Computed values

AlIn2Ga3As6 (P31m), +3% shear strain between [11-20] and [0001] / GGA-PBEsol / mean distance to the nearest neighbour: 2.475 Å / shortest distance from Ga to its first shell of neighbours: 2.458 Å / longest distance from Ga to its first shell of neighbours: 2.499 Å
In4S3Se3 (R32), -3.6% biaxial strain in the (10-10) plane, other dimensions held / GGA-PBE / mean distance to the nearest neighbour: 2.587 Å / shortest distance from Se to its first shell of neighbours: 2.617 Å / longest distance from Se to its first shell of neighbours: 2.820 Å
Ag1 Au4 In1 (No. 146), ε_biax = +2% in the (0001) plane, all other strains zero / GGA-PBEsol / mean distance to the nearest neighbour: 2.939 Å / shortest distance from In to its first shell of neighbours: 2.946 Å / longest distance from In to its first shell of neighbours: 2.970 Å
Zn2SeTe (P-6m2) / GGA-PBE / mean distance to the nearest neighbour: 2.765 Å / lattice constant a: 3.934 Å / lattice constant c: 6.529 Å / mean distance from the Zn site to its 8 nearest neighbours: 2.915 Å
Ni3Zn3GaAs (Amm2), on the lattice of Ni3Zn3GaSb / GGA-PBEsol / mean distance to the nearest neighbour: 2.540 Å / mean distance from the As site to its 12 nearest neighbours: 2.688 Å
chromium(III) oxychloride, free-standing 2D crystal, +1.6% in-plane biaxial strain / GGA-PBEsol / mean distance to the nearest neighbour: 2.100 Å / height between the outermost atoms: 4.979 Å / shortest distance from O to its first shell of neighbours: 1.994 Å / longest distance from O to its first shell of neighbours: 2.023 Å
InAlO3 (R3c), on the lattice of BiAlO3 / GGA-PBEsol / mean distance to the nearest neighbour: 1.995 Å / mean distance from the In site to its 6 nearest neighbours: 2.235 Å
C1 Na6 Se1 (No. 187), at the lattice parameters of Na6CTe / GGA-PBEsol / mean distance to the nearest neighbour: 2.747 Å / mean distance from the Se site to its 11 nearest neighbours: 3.295 Å
FeCoPd2B2 (Fmm2), on the lattice of FeCoNi2B2 / GGA-PBEsol / mean distance to the nearest neighbour: 2.106 Å / mean distance from the Pd site to its 15 nearest neighbours: 2.443 Å
Hf1 S4 W1 (No. 164), at the lattice parameters of WMoS4 / r2SCAN+D3(BJ) / mean distance to the nearest neighbour: 2.432 Å / mean distance from the Hf site to its 6 nearest neighbours: 2.462 Å
BaCaTi2O6 (I4mm), on the lattice of BaSrTi2O6 / GGA-PBE / mean distance to the nearest neighbour: 2.038 Å / mean distance from the Ca site to its 12 nearest neighbours: 2.860 Å
Ba2ZrTiO6 (Amm2), +3% biaxial strain in the (001) plane, other dimensions held / GGA-PBEsol / mean distance to the nearest neighbour: 2.144 Å / shortest distance from O to its first shell of neighbours: 1.834 Å / longest distance from O to its first shell of neighbours: 2.173 Å